Task: estimate the r2SCAN+rVV10 result for the reaction Zn(CH3)2(g) → ZnCH3* + CH3* (dissociative adsorption; ZnCH3 goes to the As atom and CH3 to the Ga atom) at two bonded surface atoms (bare Ga and bare As) on clean GaAs(110) (1.35 nm² cell).
Answer: d(Zn–As) at the TS (bond formed) 2.76 angstrom, d(C–Ga) at the TS (bond formed) 2.19 angstrom, transition-state interatomic distance of the Zn–C bond broken in the reaction 2.15 angstrom and lower bound on the TS imaginary frequency 42 cm⁻¹